Simulation summary

According to r2SCAN, CuGaO₂:Mg ([Mg] = 10^20.55 cm⁻³, growth temperature 570 °C, anion share 0.7, Cu share 1) has a log10 of the free hole concentration p in cm⁻³ of 19.07.
According to LDA (rigid bands), CN|Si3|Br at +2% strain with 20×10¹² holes per cm² has an electric-field-induced band gap shift of -51 meV, a voltage on the gate of -6.25 V and a capacitance-equivalent thickness (CET) of 1.78 nm.